DFT results

[PBE] carborundum (SiC) (P3m1), B atom occupying a C lattice site (BC) (site 3 of 5), 1 out of 20: a-axis length = 3.106 Å, lattice constant c = 12.77 Å, average distance from the dopant site to its 4 nearest neighbors = 1.957 Å, atomic volume change ΔΩ/Ω0 = 1.089 %
[PBE] GeBi₂Te₄, Br atom occupying a Te lattice site (BrTe) (next to 6 Bi) in a sheet, with 25% bromine and +3% equibiaxial strain in the sheet plane: a-axis length = 4.467 Å, separation of the outermost nuclei along the surface normal = 10.91 Å, average distance from the dopant site to its 6 nearest neighbors = 3.356 Å, areal strain based on area per atom = 0.000 %
[PBE] Fe₂SeTe (P-6m2): a-axis length = 4.000 Å, lattice constant c = 5.053 Å
[PBE] GaInN₂ (Cm): a-axis length = 12.59 Å, cell length b = 3.386 Å, lattice constant c = 8.048 Å, theoretical density = 6.391 g cm⁻³, average nearest-neighbor distance = 2.019 Å, conventional unit cell angle β = 104.9 deg
[PBE] MoW₂Ge₂Si₄ (Imm2): a-axis length = 3.264 Å, cell length b = 9.799 Å, lattice constant c = 8.005 Å, theoretical density = 9.356 g cm⁻³, average nearest-neighbor distance = 2.615 Å, shortest interatomic distance d_min = 2.582 Å
[PBE] SnCs₂Br₂I₄ (I4/mmm): a-axis length = 8.374 Å, lattice constant c = 11.78 Å, theoretical density = 4.230 g cm⁻³, average nearest-neighbor distance = 3.110 Å, shortest interatomic distance d_min = 2.682 Å
[PBE] nickel disilicide (NiSi₂) (Fm-3m): a-axis length = 5.443 Å [measured: a = 5.416 Å (cubic)]
[PBE] Zn₅S₄Se (R3m): a-axis length = 3.886 Å, lattice constant c = 47.62 Å